DFT results

Q: What does PBEsol on rescaled r²SCAN geometries give for fluorine trapped by the tantalum vacancy in Ta4N5 (I4/m) (F coordinated by 2 Ta and 3 N, vacancy formation energy included, F from HF releasing H2, removed Ta referenced to elemental Ta) (remark: not checked against measurements)?
A: The energy of solution ΔE_sol (ZPE not included) is 5.26 eV and the solution energy including r2SCAN zero-point energy is 5.22 eV.

Q: What does DFT (r2SCAN) give for the Li_i defect in titanium diboride (P6/mmm) (remark: not checked against measurements; may not be converged with the cell's size)?
A: The dissolution energy of Li, referenced to bulk Li is 6.39 eV.

Q: What does optB86b-vdW on r²SCAN geometries give for interstitial Sb in V2N (P-31m) (remark: not checked against measurements)?
A: The dissolution energy of Sb, referenced to bulk Sb is 6.93 eV.

Task: estimate the PBEsol on r²SCAN geometries result for an extra In atom in amorphous Ru50Ti50 (relaxed from the largest voids, mean over sites) (remark: not checked against measurements; a learned potential made the glass).
Answer: heat of solution relative to bulk In 0.09 eV

Task: estimate the optB86b-vdW on r²SCAN geometries result for the Li_Pd defect in palladium silicide (P-62m) (most stable of the symmetry-inequivalent sites) (remark: not checked against measurements).
Answer: dissolution energy of Li with elemental bulk Li and Pd as reference states -0.01 eV

Task: estimate the r²SCAN+rVV10 on rescaled r²SCAN geometries result for C trapped at a vacancy of Ti in CoTi (Pm-3m) (C next to 2 Co and 4 Ti, one Co atom moved from its own site to a site of Ti, including the vacancy's formation, C taken from diamond, removed Ti referred to the pure element) (remark: not checked against measurements; run without spin, though r2SCAN and PBEsol would make the crystal ferromagnetic; the whole cell distorts, so it may depend much on the cell's size; the whole cell distorts around the lone vacancy, so it may depend much on the cell's size; a site further from the vacancy may bind it more).
Answer: energy of solution ΔE_sol (ZPE not included) 0.14 eV

Q: What does DFT (r2SCAN) give for the In_i defect in molybdenum monocarbide (P-6m2) (remark: not checked against measurements; it pushes an atom of C off its site)?
A: The dissolution energy of In, referenced to bulk In is 12.16 eV.

Q: What does PBEsol on r²SCAN geometries give for an extra Ni atom in amorphous SiOCN with 11% H (charge 0, mean over cells' lowest sites) (remark: not checked against measurements; the glass is a bond-switching model)?
A: The heat of solution relative to bulk Ni is 1.32 eV and the solution energy relative to a free Ni atom is -4.14 eV.

Q: What does DFT (r2SCAN) give for Ga on Si's site in WSi2 (I4/mmm) (remark: not checked against measurements; may not be converged with the cell's size)?
A: The dissolution energy of Ga with elemental bulk Ga and Si as reference states is 0.39 eV.

Task: estimate the optB86b-vdW on r²SCAN geometries result for the Na_Ni defect in nickel disilicide (Fm-3m) (remark: not checked against measurements).
Answer: dissolution energy of Na with elemental bulk Na and Ni as reference states 5.65 eV

Q: What does optB86b-vdW on r²SCAN geometries give for the Cr_Ti defect in AlTi2C (P63/mmc) (remark: not checked against measurements)?
A: The dissolution energy of Cr with elemental bulk Cr and Ti as reference states is 1.22 eV.

Q: What does PBEsol on r²SCAN geometries give for an Ni atom inserted into amorphous GeS2 (in charge state -1, EF = (E_VBM + E_CBM)/2, averaged over the most favourable site per cell) (remark: not checked against measurements; a learned potential made the glass; the guest binds to a flaw of the glass in some cells; the glass settled further in some cells)?
A: The heat of solution relative to bulk Ni is 0.22 eV and the solution energy relative to a free Ni atom is -5.24 eV.

Task: estimate the optB86b-vdW on r²SCAN geometries result for the Mg_i defect in niobium disilicide (P6222) (remark: not checked against measurements; it pushes an atom of Si off its site).
Answer: dissolution energy of Mg, referenced to bulk Mg 4.33 eV

Task: estimate the HSE06 on r²SCAN geometries result for an Co atom inserted into amorphous La2O3 (in charge state +2, EF = (E_VBM + E_CBM)/2, averaged over the most favourable site per cell) (remark: not checked against measurements; a learned potential made the glass; the glass settled further in some cells).
Answer: solution energy relative to a free Co atom -3.98 eV

Q: What does RPBE on r²SCAN geometries give for the Zn_i defect in vanadium aluminum carbide (P63/mmc) (remark: not checked against measurements)?
A: The dissolution energy of Zn, referenced to bulk Zn is 2.79 eV.

Q: What does optB86b-vdW on r²SCAN geometries give for Y on Ru's site in RuTi (Pm-3m) (rich limits set by the pure elements or spontaneous vacancies, ignoring other compounds) (remark: not checked against measurements; may not be converged with the cell's size)?
A: The dissolution energy of Y from bulk Y (Ru-rich) is 4.13 eV and the dissolution energy of Y from bulk Y (Ti-rich) is 2.60 eV.

Task: estimate the r²SCAN+rVV10 on rescaled r²SCAN geometries result for Cl trapped at a vacancy of Si in TaSi2 (P6222) (Cl next to 5 Ta and 7 Si, including the vacancy's formation, Cl taken from Cl2 gas, removed Si referred to the pure element) (remark: not checked against measurements).
Answer: energy of solution ΔE_sol (ZPE not included) 2.73 eV and solution energy including r2SCAN zero-point energy 2.75 eV

Q: What does rev-vdW-DF2 on r²SCAN+rVV10 geometries give for one He atom in BSG dielectric containing four boron atoms per 15 silicon atoms (represented by Si30B8O72) (deepest energy well in a single cell, centered 3.09 Å from the closest atom of the undisturbed matrix, with a closest contact of 3.10 Å between He and O) (remark: not checked against measurements; the glass is a bond-switching model)?
A: The gas insertion energy E_ins (w.r.t. the free gas, negative for binding) is -0.06 eV.

Q: What does DFT (r2SCAN) give for an Co atom inserted into amorphous TiSi2O6 (in charge state +3, EF = (E_VBM + E_CBM)/2, averaged over the most favourable site per cell) (remark: not checked against measurements; a learned potential made the glass)?
A: The heat of solution relative to bulk Co is 1.83 eV and the solution energy relative to a free Co atom is -2.79 eV.

Q: What does r²SCAN+rVV10 on rescaled r²SCAN geometries give for N trapped at a vacancy of B in HfB2 (P6/mmm) (N next to 2 B, including the vacancy's formation, N taken from N2 gas, removed B referred to the pure element) (remark: not checked against measurements)?
A: The energy of solution ΔE_sol (ZPE not included) is 3.66 eV and the solution energy including r2SCAN zero-point energy is 3.65 eV.

Q: What does optB86b-vdW on r²SCAN geometries give for the Pd_Al defect in platinum dialuminide (Fm-3m) (element-rich limits at μi = μi(pure element) or where a vacancy formation energy reaches zero, other compounds neglected) (remark: not checked against measurements)?
A: The dissolution energy of Pd from bulk Pd (Pt-rich) is -0.33 eV and the dissolution energy of Pd from bulk Pd (Al-rich) is 1.00 eV.

Q: What does optB86b-vdW on r²SCAN geometries give for the K_Mo defect in molybdenum mononitride (Pnma) (remark: not checked against measurements; the perfect host can distort, which makes this less sure)?
A: The dissolution energy of K with elemental bulk K and Mo as reference states is 4.02 eV.

Q: What does DFT (r2SCAN) give for the Ni_N defect in Ta5N6 (P63/mcm) (remark: not checked against measurements; the ideal crystal is unstable in this method)?
A: The solution energy of Ni relative to bulk Ni and N2 is 3.12 eV.

Q: What does DFT (r2SCAN) give for an Au atom inserted into amorphous W36Si14N50 (relaxation started from the biggest holes in the network, averaged over sites) (remark: not checked against measurements; a learned potential made the glass; the glass settled further at some sites)?
A: The heat of solution relative to bulk Au is 1.23 eV.

Q: What does r²SCAN+rVV10 on rescaled r²SCAN geometries give for bromine trapped by the carbon vacancy in tantalum monocarbide (Fm-3m) (Br adjacent to 6 Ta and 12 C, including the cost of creating the vacancy, HBr as Br source with H2 as by-product, elemental reservoir for the removed C) (remark: not checked against measurements)?
A: The energy of solution ΔE_sol (ZPE not included) is 5.78 eV and the solution energy including r2SCAN zero-point energy is 5.80 eV.

Q: What does HSE06 on r²SCAN geometries give for a single Ir atom inserted into the a-Si:H network at 10 at.% H (in charge state +1, EF = (E_VBM + E_CBM)/2, averaged over the most favourable site per cell) (remark: not checked against measurements; a learned potential made the glass; the glass settled further in some cells)?
A: The solution energy relative to a free Ir atom is -7.38 eV.

Task: estimate the DFT (r2SCAN) result for an extra Ni atom in amorphous ZrO2 (charge +3, Fermi level at mid-gap, mean over cells' lowest sites) (remark: not checked against measurements; a learned potential made the glass).
Answer: heat of solution relative to bulk Ni 1.34 eV and solution energy relative to a free Ni atom -3.25 eV

Task: estimate the DFT (r2SCAN) result for Os on Al's site in ScAl (Pm-3m) (rich limits set by the pure elements or spontaneous vacancies, ignoring other compounds) (remark: not checked against measurements).
Answer: dissolution energy of Os from bulk Os (Sc-rich) -1.61 eV and dissolution energy of Os from bulk Os (Al-rich) -0.63 eV

Task: estimate the r²SCAN+rVV10 on r²SCAN geometries result for an extra Sn atom in hydrogenated amorphous silicon carbide (SiC:H) with 42% H (charge 0, mean over cells' lowest sites) (remark: not checked against measurements; the glass is a bond-switching model).
Answer: heat of solution relative to bulk Sn 1.65 eV and solution energy relative to a free Sn atom -1.74 eV

Q: What does DFT (r2SCAN) give for Ag on C's site in NbC (Fm-3m) (remark: not checked against measurements)?
A: The solution energy of Ag relative to bulk Ag and diamond is 4.85 eV.

Task: estimate the RPBE on r²SCAN geometries result for the Cd_C defect in titanium monocarbide (Fm-3m) (remark: not checked against measurements).
Answer: solution energy of Cd relative to bulk Cd and diamond 5.48 eV

Task: estimate the DFT (r2SCAN) result for the Li_Rh defect in rhodium aluminide (Pm-3m) (remark: not checked against measurements).
Answer: dissolution energy of Li with elemental bulk Li and Rh as reference states 1.75 eV